DFT results

With r2SCAN meta-GGA, we obtain for pyrochlore Lu2V2O7 (spins alternating (001) planes) a density of 7.673 g/cm³ and a mean distance to the nearest neighbour of 1.991 Å.

In experiments on CoS (amorphous), the density is 5.45 g/cm³. With r2SCAN meta-GGA, we obtain for cobalt(II) sulfide (space group P63/mmc) a density of 5.169 g/cm³, a mean distance to the nearest neighbour of 2.111 Å, a lattice constant a of 3.530 Å, a lattice constant c of 16.25 Å and a mean distance from the Co site to its first shell of neighbours of 2.127 Å.